V_OH defect (one H inside an O vacancy) in a-In-Ga-Zn-O with In:Ga:Zn = 4:1:1 by DD-PBE0 (remark: a learned potential made the glass; not checked against measurements) -> standard deviation over sites of the reaction energy per H of filling the vacancy from H2 gas (charge 0 when empty and +1 when filled, Fermi level at the conduction band minimum) 0.19 eV